Simulation summary

formula; space group; case; functional; density of states within about 0.4 eV of the Fermi level [states/eV per atom]
Mg2PdGa8; P4/mmm, #123; neutral vacancy on the Mg sublattice (V_Mg), supercell of 33 atoms; HSE06; 0.304